DFT results

crystal; space group; case; theory; remark; magnetization M [μB per atom]
RbFe₂As₂ (rubidium iron arsenide); I4/mmm, No. 139; (101) surface, 7.2-Å-thick slab; GGA-PBEsol; doubtful; 0.62